Be₃Cd₃SeTe₅ (P3m1) by HSEsol → effective mass of electrons 0.18 m0
MgIrSn₂ (Cmcm) by r2SCAN → DOS within ~0.2 eV of EF 0.262 states/eV per atom
Ca₂IrNi₃P₄ (P-4m2), at 4 GPa by r²SCAN+SOC → DOS within ~0.2 eV of EF 0.503 states/eV per atom
ordered Mg₀.₆Hg₀.₄S₀.₂Te₀.₈ (R3m) by PBEsol → effective mass of electrons 0.06 m0
Cu₂HfSSe₂ (C2/m) by PBEsol → hole conductivity effective mass (directional harmonic mean) 0.413 m0
ordered Zr₀.₅Ti₀.₅Te₂ (P2/m), +2.4% biaxial strain in the (100) plane, other dimensions held by r²SCAN+D3(BJ) → energy relative to the unstrained structure 10.06 meV atom⁻¹, ⟨σ∥⟩ (tension positive) 2.280 GPa
chalcopyrite copper indium ditelluride, -2.25% uniaxial strain along [001] by HSE06 → avg. transverse strain εT 0.858 %
ordered CdSi₀.₅Ge₀.₅O₃ (R-3), R-3 order with 100% unlike pairs by MACE-MPA-0+D3(BJ) (machine-learned potential) → polycrystalline shear wave velocity 2.991 km s⁻¹, Debye temperature from elastic constants 449.4 K